Crystal; Theory; Remark; Result
single H2 molecule on a suspended graphene membrane with one hydrogen-passivated pore (six atoms of one ring removed, 6 edge sites, one H per site); transition-state theory on r2SCAN+rVV10; "not checked against measurements; rough, by a factor of ten or more; no tunnelling"; "log10 of the rate of crossing the barrier through the sheet in s⁻¹ (per opening, from the gas at 1 bar, 25 °C) -4.4; log10 of the prefactor for crossing the barrier through the sheet in s⁻¹ (per opening, from the gas at 1 bar, 25 °C) 5.1; log10 of the rate of crossing the barrier through the sheet in s⁻¹ (per opening, from the gas at 1 bar, 400 °C) 1.9; log10 of the prefactor for crossing the barrier through the sheet in s⁻¹ (per opening, from the gas at 1 bar, 400 °C) 6.1"
one NH3 molecule on unsupported monolayer h-BN containing a four-vacancy cluster (one N site and its three first neighbors) with substitutional O at its 6 edge sites; transition-state theory on rev-vdW-DF2 on r2SCAN+rVV10 geometries; "not checked against measurements; rough, by a factor of ten or more; no tunnelling"; "log10 of the rate of crossing the barrier through the sheet in s⁻¹ (per opening, from the gas at 1 bar, 25 °C) -15.3; log10 of the rate of crossing the barrier through the sheet in s⁻¹ (per opening, from the gas at 1 bar, 400 °C) -4.2"